Calculated properties

1. one Ni atom on free-standing pristine monolayer 1H-WSe2, at 6% biaxial tension: HSE06+rVV10 on r2SCAN+rVV10 geometries (remark: the same calculation in r2SCAN+rVV10 missed its lab check) maximum binding energy over all sites, relative to the free atom (positive = bound) 2.99 eV, transition-state energy for penetration relative to the free atom -2.20 eV
2. polar orthorhombic (Pca21) Hf0.5Zr0.5O2 with Ca on 3.12% of the cation sites and compensating vacancies on 1.56% of the O sites, clamped to the polar phase's (001) plane at -2% biaxial strain, in its own lowest orientation, one quasi-random Zr16Hf15CaO63 cell: r2SCAN+rVV10 (remark: not checked against measurements) ΔE relative to the polar Pca2_1 film -25.0 meV per formula unit
3. the gas-phase reaction WF6 + cyclo[OSiH2OSiH2] → W(OSiH2OSiH2F)F5, second reactant: a molecular model of a siloxane ring of two Si; surface modeled: silica: PBE0-D3(BJ)//ωB97X-D3(BJ) (remark: not checked against measurements) molar reaction enthalpy Δ_rH at T = 298 K -175.6 kJ/mol
4. am-SiO2 with a surface OH concentration of 4.1 per nm², O atom (in a molecule with no bond to the surface; bonded to C; accepting an H bond from O) of intact adsorbed EtCOOH, coverage 0.69 per nm²: r2SCAN on r2SCAN+rVV10 geometries (remark: one small patch, and a learned potential made the glass; the surface is metastable, as it has a lower form) net Bader charge of the oxygen atom in the ground state -1.25 e, net Bader charge of the core-ionized oxygen atom, core-hole charge included -0.70 e, Bader electron gain ΔN of the adsorbate in response to core ionization (overestimates the transferred charge) 0.09